| Formula | Symmetry | Case | Theory | Result |
|---|---|---|---|---|
| Sn4AuAg2 | C2/m | 197Au Mössbauer spectroscopy | DFT-r2SCAN | quadrupole splitting (QS) at the Au site -0.23 mm/s; main component Vzz of the EFG tensor at Au -1.95 ×10²¹ V/m²; EFG asymmetry parameter η at the Au site 0.91 |
| IrRa5Br5 | C2/m | 193Ir Mössbauer spectroscopy | r2SCAN+rVV10 | quadrupole splitting (QS) at the Ir site 5.61 mm/s; main component Vzz of the EFG tensor at Ir 36.0 ×10²¹ V/m²; EFG asymmetry parameter η at the Ir site 0.26 |
| IrLa3S2 | I4/mmm | 193Ir Mössbauer spectroscopy | r2SCAN+rVV10 | quadrupole splitting (QS) at the Ir site 6.11 mm/s; main component Vzz of the EFG tensor at Ir 39.6 ×10²¹ V/m²; EFG asymmetry parameter η at the Ir site 0.00 |
| AlAuNb4 | Cmmm | 197Au Mössbauer spectroscopy | DFT-r2SCAN | quadrupole splitting (QS) at the Au site 3.06 mm/s; main component Vzz of the EFG tensor at Au 27.1 ×10²¹ V/m²; EFG asymmetry parameter η at the Au site 0.63 |
| SnAuSr2 | P21/m | 197Au Mössbauer spectroscopy | DFT-r2SCAN | quadrupole splitting (QS) at the Au site 4.23 mm/s; main component Vzz of the EFG tensor at Au 36.5 ×10²¹ V/m²; EFG asymmetry parameter η at the Au site 0.76 |
| Mn3IrSi | P213 | 193Ir Mössbauer spectrum | DFT-r2SCAN | quadrupole splitting (QS) at the Ir site 1.21 mm/s; main component Vzz of the EFG tensor at Ir 7.51 ×10²¹ V/m²; EFG asymmetry parameter η at the Ir site 0.50 |
| CuIrCa3 | Pmmn | 193Ir Mössbauer spectroscopy | DFT-r2SCAN | quadrupole splitting (QS) at the Ir site 1.89 mm/s; main component Vzz of the EFG tensor at Ir 11.9 ×10²¹ V/m²; EFG asymmetry parameter η at the Ir site 0.44 |
| ZnAuIrMg | Pmmm | 193Ir Mössbauer spectroscopy | DFT-r2SCAN | quadrupole splitting (QS) at the Ir site 1.59 mm/s; main component Vzz of the EFG tensor at Ir 9.90 ×10²¹ V/m²; EFG asymmetry parameter η at the Ir site 0.50 |
| BiAuAg6 | P-6m2 | 197Au Mössbauer spectroscopy | DFT-r2SCAN | quadrupole splitting (QS) at the Au site -0.55 mm/s; main component Vzz of the EFG tensor at Au -5.15 ×10²¹ V/m²; EFG asymmetry parameter η at the Au site 0.00 |
| IrScLaO6 | P-31c | 193Ir Mössbauer spectroscopy | DFT-r2SCAN | quadrupole splitting (QS) at the Ir site -0.08 mm/s; main component Vzz of the EFG tensor at Ir -0.50 ×10²¹ V/m²; EFG asymmetry parameter η at the Ir site 0.42 |
| SnIrRuZr | I-4m2 | 193Ir Mössbauer spectroscopy | DFT-r2SCAN | quadrupole splitting (QS) at the Ir site 1.25 mm/s; main component Vzz of the EFG tensor at Ir 8.08 ×10²¹ V/m²; EFG asymmetry parameter η at the Ir site 0.00 |
| AlIrRhTa | I-4m2 | 193Ir Mössbauer spectroscopy | DFT-r2SCAN | quadrupole splitting (QS) at the Ir site -1.29 mm/s; main component Vzz of the EFG tensor at Ir -8.39 ×10²¹ V/m²; EFG asymmetry parameter η at the Ir site 0.00 |